With rev-vdW-DF2, we obtain for a NH3 surface species on ScSi(010) with Sc and Si in the topmost layer (axis lengths c < a < b) a shortest N–Sc bond length between adsorbate and surface of 2.34 Å and a longest nitrogen-hydrogen bond length in the adsorbate of 1.03 Å.

With r2SCAN on HSE06 geometries, we obtain for Co_Ti in tetragonal strontium titanium oxide (I4/mcm, No. 140) (charge -2, spin 3/2, about Ci symmetry, nucleus: Ti with 6 O at 1.82 to 2.05 Å, 3.85 Å from the atom with the most spin, mean of 2 alike) (remark: hardly checked against measurements for such a metal; some of the distortion may be the host's own; in a test radical the isotropic part was over 25% off the all-electron value) an A_iso(⁴⁷Ti) of -1.54 MHz and an axial component of the ⁴⁷Ti hyperfine tensor, (A∥ − a_iso)/2 of -0.24 MHz.

Calculations on the second transition state in the aqueous cleavage of the Si-O bond of Si(OH)3-OGe(OH)3 (a cluster model of SiGe's oxide) by H3PO4 with H3O⁺ (3 further explicit waters, etchant at 1 mol/L, its parts already together, associative path; at this point: H transfer) with ωB97M-V/SMD//B3LYP-D4 yield a Si(central)–O(leaving) Wiberg index of 0.45, a partial charge on the central Si from IAO population analysis of 1.88 e and an intrinsic atomic orbital (IAO) charge of the departing oxygen of -0.88 e.

Calculations on the Hf_Y-Ca_Y complex in cubic yttrium(III) oxide (charge +1, spin 1/2, on the Y site with 6 O at a mean 2.28 Å and the Y site with 6 O at a mean 2.28 Å, about C1 symmetry, nucleus: O with 3 Y at 2.30 to 2.53 Å and 1 Ca at 2.51 Å, with the most spin) with PBEsol on HSE06 geometries yield an isotropic part of the ¹⁷O hyperfine tensor of -15.8 MHz, an electron–nuclear dipolar coupling constant T for ¹⁷O (A∥ = A_iso + 2T) of -68.8 MHz, an eQV_zz/h at the ¹⁷O nucleus of -8.37 MHz and a spin density integrated over the atom's Voronoi cell of 0.481 electrons.

Calculations on Pt_Zr in monoclinic zirconium oxide (P21/c, No. 14) (net spin 1 μB at charge -1 and 0 μB at charge -2, in a metastable form at charge -1) with HISS (remark: one charge is never the lowest (negative U); the host also self-traps holes; from an extrapolated curve; such barriers missed their lab check, and real ones can be far lower) yield a classical activation energy for hole capture at charge -2, from the CC diagram of 0.82 eV.

Calculations on the reaction Si-Si + NH3 → Si-NH2 + H-Si of one molecule with one Si-Si bond in Si-rich hydrogenated amorphous silicon nitride (a-SiN:H, 13 at.% H, Si52N56H16 supercell) (at one 2.34 Å bond picked as typical, with the attacked Si bonded to 3 N and 1 Si, and the leaving Si to 2 N and 2 Si at angles of 98°, 118° and 121° to the bond) with r2SCAN+rVV10 (remark: barely checked against measurements; the glass is a bond-switching model; other bonds change too; probably about 0.2 eV too low, to judge by coupled cluster on molecules; leaves out any barrier to the bond's final parting) yield a ΔE‡ (relative to the separated gas molecule and glass) of 2.38 eV.

With PBEsol ΔSCF on HSE06 geometries, we obtain for a Si atom (bonded to 3 O at 1.63 to 1.66 Å and 1 Si at 2.56 Å; 1.4 Å from the defect's centre; 3.2 Å into the amorphous SiO2 from the interface) at an O vacancy (charge 0; 2.2 Å into the amorphous SiO2 from the interface) in a stack of film of SiO2 on (001) Si0.75Ge0.25 fully strained to Si (remark: atoms' shifts narrowly missed their lab check; one small model of the interface; the alloy is an ordered stand-in; the frozen core made Si's shifts 12% too large in test molecules) a Si 2p BE shift vs. the same atom without the defect of -0.77 eV, a Si 2p binding-energy shift excluding final-state screening, vs. the same atom with no defect of -0.05 eV and a ΔEB^final(Si 2p), screening term only, vs. the same atom without the defect of -0.72 eV.

With r2SCAN, we obtain for an O atom (bonded to 3 In and 1 Ga; 2.46 Å from the defect) at an O vacancy (charge 0; the missing O was bonded to 3 In and 1 Ga; nearest metals Ga at 1.6 Å, In at 2.1 Å, In at 2.3 Å, In at 2.6 Å and In at 3.2 Å) in non-crystalline In-Ga oxide of metal composition In:Ga = 1:1 (remark: such values missed their lab check; a learned potential made the glass) a C_Q (e²qQ/h) of ¹⁷O of 3.99 MHz and a η (EFG) of 0.32.

Calculations on tungsten-doped c-SrTiO3 (Pm-3m) (W on 12.5% of Ti sites, 2.1×10²¹ W atoms per cm³) (periodic array of neutral dopants, at the undoped r2SCAN lattice, no spin-orbit coupling) with HSE06 on r2SCAN geometries (remark: not checked against measurements) yield a ΔE on doping (lowest sublevel of the split CB edge, majority spin) of -0.692 eV, a spectral weight of the lowest sublevel of the split conduction band edge (majority spin) of 60 %, a doping-induced shift of the second-lowest majority-spin CBM sublevel of 0.149 eV and a majority-spin weight of the second-lowest level split from the CBM of 38 %.

With optB88-vdW//rev-vdW-DF2, we obtain for SiHCl3* → SiCl3* + H* on TaSi2(10-12), Si-terminated, 7.9 CH3 nm⁻² precoverage (1.53 nm² cell) (remark: the same calculation in rev-vdW-DF2 missed its lab check on clean surfaces' barriers; the surface itself rearranges; the layer has a lower arrangement that the search missed; the barrier may be too low, as DFT didn't follow the whole path) an intrinsic activation energy of the surface step, from the adsorbed reactant of 1.09 eV.

Calculations on one CO2 molecule in amorphous phase of TiSi2O6 (at one cell's bottleneck, in a ring of 1 Ti, 7 Si and 8 O atoms, centred 1.98 Å from the nearest atom of the undisturbed glass, closest contact C to O 2.42 Å) with PBE0-D3(BJ) on r2SCAN+rVV10 geometries (remark: not checked against measurements; a learned potential made the glass; for the intact gas, which may also react with the glass) yield an activation energy of permeability (peak of the lowest-barrier path across the glass, gas-phase reference) of 1.13 eV and an activation energy for diffusion, from the most stable site to the top of the easiest path through the glass of 1.52 eV.

Calculations on the reaction (CH3)2NNH2* → N(CH3)2* + NH2* on Ir(111) precovered with 1.9 hfac per nm² (1.61 nm² cell, hfac: hexafluoroacetylacetonate) with RPBE//rev-vdW-DF2 yield an intrinsic activation energy of the surface step, from the adsorbed reactant of 0.14 eV.

With harmonic transition-state theory on optB88-vdW//rev-vdW-DF2, we obtain for SiH2I2* → SiHI2* + H* on I-precovered, Si-terminated CoSi2(111) (6.3 I/nm²) (1.12 nm² cell) (remark: the same calculation in rev-vdW-DF2 missed its lab check on clean surfaces' barriers; the layer rearranges into a lower form than its reference; the layer has a lower arrangement that the search missed) a log₁₀(k_−1/s⁻¹), reverse step, per site with θ = 1 for each reacting adsorbate, T = 300 °C of 6.0.

With ωB97M-V/C-PCM//B3LYP-D4, we obtain for the aqueous cleavage of the Si-O bond of SiF3-OSn(OH)3 (a cluster model of a silicate of Sn) by acid hydrolysis with H3O⁺ (3 further explicit waters, etchant at 1 mol/L, associative path) (remark: this method missed its lab check; includes the metal's uptake of water; the metal may hold too few waters; forms with a further bridge, which can be much lower, were left out) a ΔG(separated reactants → reactant complex) at 25 °C of -30.3 kJ mol⁻¹, a G_rel of the Si–O bond-forming, H-transfer transition state TS1 (25 °C, zero at separated reactants) of 0.0 kJ mol⁻¹, a G(first intermediate, adduct) − G(separated reactants) at 25 °C of -13.3 kJ mol⁻¹, a G(INT2, adduct) − G(separated reactants) at 25 °C of -17.6 kJ mol⁻¹, a Gibbs free energy change from the isolated reactants to transition state 3 (silicon–oxygen bond scission) at 25 °C of -5.1 kJ mol⁻¹ and a Gibbs free energy of the product complex relative to the separated reactants at 25 °C of 2.0 kJ mol⁻¹.

Calculations on H2O adsorbed on a Ru(0001) slab already carrying 1.9 chd per nm² (1.59 nm² cell, chd: 1,3-cyclohexadiene) with optB88-vdW//rev-vdW-DF2 (remark: the same calculation in rev-vdW-DF2 missed its lab check on clean surfaces) yield an adsorption energy (negative values indicate binding) of -0.52 eV.

Calculations on wurtzite GaN containing 16.7 at.% indium relative to total cations ((0001) film at -2% biaxial strain, one quasi-random Ga40In8N48 cell, lowest unconstrained path found for polarization reversal in 48 formula units) with PBEsol (remark: not checked against measurements) yield a ferroelectric switching barrier of 120.1 meV per formula unit.

With HSE06, we obtain for an adatom of Ni on free-standing monolayer GeSe (puckered) (remark: the same atoms are lower as another defect; such sites, shapes and spins missed their lab check) a M_tot (spin only, q = +2) of 0.0 μ_B, a nearest-neighbour Ni–Ge distance in charge state +2 of 2.27 Å, a vertical height of Ni above the outermost atomic layer of the monolayer, charge state +2 of 0.34 Å, a QB(Ni) at q = +2 of 0.18 e, a M_tot (spin only, q = +1) of 1 μ_B and a nearest-neighbour Ni–Ge distance in charge state +1 of 2.33 Å.

Calculations on the band of the O-H stretch of hydrogen-bonded OH bonded to Si (the 2nd highest in wavenumber of 3 such; one mode per cell) at the reacting site after the step O-H* + Si(nPr)(OMe)3 → O-Si(OMe)3* + C3H8 on α-cristobalite SiO2(101) slab bearing 4.9 single silanols (≡Si-OH) per square nanometer of surface (1.6 nm² cell) with r2SCAN+rVV10 (remark: not checked against measurements; the product may have lower forms) yield an IIR per cell (E ⊥ surface) of 120 km/mol.

With ωB97X-D3(BJ), we obtain for the metathesis reaction Ti(CH3)Cl3 + SiH2Cl2 → TiHCl3 + SiHCl2CH3 in the gas phase a newly formed Ti–H bond distance in product 1 of 1.65 Å, a Ti–H Mayer bond order in the first product (new bond) of 0.97, a charge on Ti in the first product from Hirshfeld population analysis of 0.44 e, a newly formed Si–C bond distance in product 2 of 1.85 Å, a Mayer's bond order for the new silicon-carbon bond in the second-listed product of 1.15 and a net charge on Si in the second product from Hirshfeld population analysis of 0.36 e.

With ωB97X-D3(BJ), we obtain for the gas-phase oxidative addition NbHCp2 + SiH4 → NbH2(SiH3)Cp2 an interatomic distance of the former Si–H bond in the product of 3.66 Å, a Si–H Mayer bond order in the product (broken bond) of 0.00, a Nb-Si distance in the product (new bond) of 2.55 Å, a Mayer bond order (MBO) of the newly formed Nb–Si bond in the product of 0.87, a Nb-H distance in the product (new bond) of 1.73 Å and a Mayer bond order (MBO) of the newly formed Nb–H bond in the product of 0.87.

With r2SCAN, we obtain for an O atom (bonded to 1 Ga and 3 Zn; 2.77 Å from the defect) at interstitial H (charge +1; as a hydroxyl; nearest metals Zn at 2.3 Å, Zn at 2.3 Å, Zn at 2.4 Å, Zn at 2.6 Å and Zn at 2.9 Å) in non-crystalline Ga-Zn oxide of metal composition Ga:Zn = 1:5 (remark: not checked against measurements; a learned potential made the glass; without the cell's charged background, about 0.2 eV higher per unit of positive charge; with the core hole its sign may differ) an initial-state contribution to the O 1s binding energy shift from the average over O atoms in the defect-free film of -0.01 eV and an O 1s BE shift (initial state only, same atom, defective minus pristine) of 0.12 eV.

Calculations on a hydroxyl's O at interstitial H (charge +1) in a-InGaZnO (In:Ga:Zn = 1:4:1) with LAK ΔSCF on r2SCAN geometries (remark: a learned potential made the glass; some sites include a lasting rearrangement of the glass) yield a 1σ of the O 1s CLS (N = 32 sites) of 0.37 eV.

With r2SCAN with a full core hole, we obtain for an O atom (neighbours Ga at 1.78 Å (which has 4 O), In at 2.05 Å (5 O), Zn at 2.10 Å (5 O)) in a-InGaZnO (In:Ga:Zn = 1:1:2) (defect-free, quenched sample 5, 1 eV broadening, energy scale calibrated to ZnO's measured peak) (remark: such values missed their lab check; a learned potential made the glass) an O K-edge XAS peak position (5th of 5 peaks) of 545.4 eV.

With rev-vdW-DF2 on r2SCAN+rVV10 geometries, we obtain for one iron atom on an unsupported 1T-SnS2 monolayer with two sulfur vacancies, one on each side, at the closest possible distance (remark: not checked against measurements; assumes that the spin changes freely; a lower state that displaces an atom of the sheet isn't counted) a barrier to cross the sheet from its most stable binding site of 1.78 eV.